Simulation summary

[DFT-r2SCAN] InAl3As4 in P-43m, (110) surface, ending in As over 2 Al and, on the other side, ending in InAlAs2 over As: mean surface energy = 0.76 J/m², empty surface states below conduction bottom = 0.50 eV, mean tensile surface stress averaged over directions = 0.6 N/m
[DFT-r2SCAN] Heusler Au2HfIn, (111) face, In-terminated, with Au beneath and, on the other side, Au-terminated, with Hf beneath: mean surface energy = 1.01 J/m², mean tensile surface stress averaged over directions = 2.8 N/m
[DFT-r2SCAN] quadruple perovskite LaCu3Ru4O12, (100) face, LaCu3O4-terminated, with 2 O beneath and, on the other side, terminated by 2 O, with 2 O and 4 Ru beneath: mean surface energy = 1.44 J/m², mean tensile surface stress averaged over directions = 0.5 N/m
[DFT-r2SCAN] Dy-123 (Ba2DyCu3O7), (100) face, Ba2DyO2-terminated, with Cu3O5 beneath and, on the other side, Cu3O5-terminated, with Ba2DyO2 beneath: mean surface energy = 1.43 J/m², mean tensile surface stress averaged over directions = 1.7 N/m